Calculated properties

compound & system & functional & shortest O-Cu distance [Å] & Bader charge of the O solute [e] & expansion normal to the boundary, relative to the clean one [Å] \\
\hline
O-decorated Σ9 (221)[1-10] symmetric tilt grain boundary in fcc Cu & interstitial, 2.61 solute atoms per nm² & r2SCAN & 2.03 & -1.11 & 0.13 \\